Calculated properties

wurtzite beryllium oxide, carbon substitutional on beryllium, charge state -2, C relaxed off-center, resembling an interstitial–vacancy pair by r²SCAN => C–O distance for the 3rd nearest O atom among the neighbors of C and of its initial site 3.03 Å, radial force constant for the 3rd shortest C–O contact (counting O atoms neighbouring C or its unrelaxed site) 0.0 eV/Å², 4th shortest C···O contact distance among O atoms adjacent to C or to its initial position 3.17 Å, radial force constant for the 4th shortest C–O contact (counting O atoms neighbouring C or its unrelaxed site) -0.3 eV/Å²